Formula	Space group	Theory	ρ [g/cm^3]	Energy relative to the most stable decomposition products [meV per atom]	Cohesion energy [eV per atom]	DOS at EF [per eV per atom]
CoPdH2	C2/m	r²SCAN	8.38	84	3.34	0.22